Calculated properties

When Cu2MgSnS4 (space group I-4) is calculated with r2SCAN meta-GGA, the mean atomic volume is 21 Å3/atom.

When tetragonal Ge₂Mn (space group I4/mcm) is calculated with r2SCAN meta-GGA, the shear modulus is 66 GPa and the Young's modulus is 158 GPa.

When a (104)-oriented surface of tetragonal In₃RhSc₄ (space group P4/mmm) is calculated with r2SCAN meta-GGA, the surface energy per unit area is 1.1 J/m^2.

We ran r2SCAN meta-GGA on orthorhombic OOsZr₃ (space group Cmcm) and found that its total magnetic moment per atom is 0.0 Bohr magnetons per atom.